Calculated properties

Crystal; Symmetry; Case; Method; Remark; Result
IGZO; P2/m; vacancy–Mg defect pair (Va_Zn–Mg_Zn), Ga and Zn ordered in rows, charge -1, spin 1/2, about C1 symmetry, nucleus: Ga with 4 O at 1.82 to 1.89 Å, 2.39 Å from the atom with the most spin; DD-PBE0 on HSE06 geometries; this charge is never the stable one; "nuclear quadrupole coupling constant (NQCC) of gallium-69 -20.0 MHz; site spin magnetisation (Voronoi-cell integration) -0.005 electrons"
periclase (magnesium oxide); -; C-for-O substitution (C_O), charge +1, spin 3/2, about Oh symmetry, nucleus: O with 6 Mg at 2.10 to 2.13 Å, 2.96 Å from the atom with the most spin, mean of 12 alike; DD-PBE0 on HSE06 geometries; -; "¹⁷O isotropic hyperfine coupling constant -4.06 MHz; ¹⁷O axial hyperfine parameter b with A∥ = a + 2b -2.44 MHz; quadrupolar coupling constant χ of oxygen-17 0.50 MHz; site spin magnetisation (Voronoi-cell integration) 0.038 electrons"
amorphous In-Ga-Zn oxide (In:Ga:Zn = 5:1:3); -; "Zn atom (bonded to 5 O; to 4 O without the defect; 1.55 Å from the defect) at an O vacancy holding one H (charge +1; as H on metal; the missing O was bonded to 3 In and 1 Zn; nearest metals Zn at 1.6 Å, In at 2.1 Å, In at 2.6 Å, Zn at 3.0 Å and In at 3.0 Å)"; r2SCAN; "such values missed their lab check; a learned potential made the glass; the sign means little, as η is near 1"; "electric quadrupole interaction constant C_Q(⁶⁷Zn) 6.9 MHz; asymmetry parameter of the nuclear quadrupole interaction 0.98"
Ca/V co-doped rocksalt AlN with 16.7% Ca and 8.33% V on the cation sites; -; no applied stress, one SQS realization with cell contents Al36Ca8V4N48; PBEsol; not checked against measurements; cell length a 4.219 Å
α-cristobalite SiO2(101) with 4.9 Q³ silanols/nm²; -; "Cl atom (in ClH3MoO3; bonded to Mo) of the adsorbed product of the step O-MoCl2(OH)2* + H2O → O-MoCl(OH)3* + HCl (earlier: MoCl5 binds at O-H and loses Cl as HCl, then H2O replaces the grafted group's Cl with OH, releasing HCl (twice)), coverage 0.61 × 10¹⁴ cm⁻²"; r2SCAN ΔSCF on r2SCAN+rVV10 geometries; "its lab check passed, but had no case like this; the product may have lower forms"; chlorine 2p3/2 ionisation energy referred to the adsorbate-free surface's vacuum level after calibration against a single measured line 204.01 eV
HfF4 surface with (100) orientation; -; reaction HfH3* + F* → Hf vacancy + HfH3F(g) at a top Hf atom (originally bonded to 6 F), cell area 1.52 nm²; r2SCAN+rVV10; not checked against measurements; desorption energy (E_des) of the etch product 3.83 eV
amorphous form of In2O3; -; "In atom (bonded to 5 O; to 6 O without the defect; 3.99 Å from the defect) at an O vacancy (charge +2; the missing O was bonded to 3 In; nearest metals In at 2.1 Å, In at 2.5 Å, In at 3.3 Å, In at 3.4 Å and In at 3.5 Å)"; r2SCAN; "not checked against measurements; a learned potential made the glass; includes a lasting rearrangement of the glass; without the cell's charged background, about 0.2 eV higher per unit of positive charge; with the core hole its sign may differ"; "initial-state contribution to the In 1s binding energy shift from the average over In atoms in the defect-free film -0.09 eV; In 1s binding energy shift in the initial-state approximation, relative to the same atom without the defect 0.08 eV"
Si-C bond-breaking step in the wet etch of Si(OSiH3)3-CH3 (low-k organosilicate glass cluster model) by aqueous F⁻ with NH4⁺; -; direct mechanism with no adduct intermediate, 3 additional explicit waters, preformed etchant complex at 1 mol/L; r2SCAN-D4/SMD//B3LYP-D4; "this method missed its lab check; the change with temperature is unreliable"; lg(k/s⁻¹) per bond from Eyring theory at 80 °C and c(preassociated etchant) = 1 mol/L -13.9
two-atom system of uncharged Mo and In in free space; -; ΔE = E_pair − ΣE_atom, lowest electronic state identified; scalar-relativistic PBE0; not checked against measurements; "potential energy of interaction with the atoms 1.4 Å apart 46.08 eV; potential energy of interaction with the atoms 1.5 Å apart 30.96 eV; potential energy of interaction with the atoms 1.6 Å apart 20.63 eV; potential energy of interaction with the atoms 1.8 Å apart 8.953 eV; potential energy of interaction with the atoms 2 Å apart 3.576 eV; potential energy of interaction with the atoms 2.2 Å apart 0.916 eV"
clean Si(001)-2×1, strained by −3.0% in its plane; -; "reaction SiH2Cl2(g) → SiH2Cl* + Cl* (dissociative adsorption; the two halves go to the two atoms of one dimer) at whichever two nearby dimer atoms give the lowest path (bare Si and bare Si), 2.22 nm² cell"; rev-vdW-DF2//r2SCAN+rVV10; not checked against measurements; "ΔE_ads before reaction (negative if bound) -0.43 eV; reaction energy with the separated reactants as the zero of energy, to the product -2.13 eV"
ReF6 adsorbed on the hydroxylated (0001) surface of α-Al2O3, with 15.3 bridging OH groups per nm²; -; undissociated, 0.73 molecules/nm²; rev-vdW-DF2//r2SCAN+rVV10; "not checked against measurements; a bond of the surface opens"; energy of adsorption, negative when adsorption is favorable -0.98 eV
H3O⁺-promoted hydrolysis of the Si–N bond of the Si3N4 model cluster Si(NH2)3-NHSi(OH)3 in water; -; 3 extra explicit H2O, [etchant] = 1 M, associative pathway; ωB97M-V/C-PCM//B3LYP-D4; "this method missed its lab check; in ωB97M-V/SMD it lies below a neighboring minimum, so is no barrier from that side"; ΔG(separated reactants → TS2) at 25 °C (H transfer) -15.9 kJ/mol